formula	space group	system	functional	d_min(Ar–Ar) [Å]	smallest separation between any argon atom and its nearest titanium neighbour [Å]	smallest separation between any argon atom and its nearest silicon neighbour [Å]	d_min(Ti–Ti) [Å]	smallest separation between any titanium atom and its nearest silicon neighbour [Å]	d_min(Si–Si) [Å]
titanium disilicide (TiSi2)	Fddd	Ar randomly substituted for Si, 2.9 defects per 100 lattice sites, i.e. 4% of the Si sublattice	GGA-PBEsol	2.61	2.38	2.69	3.02	2.46	2.36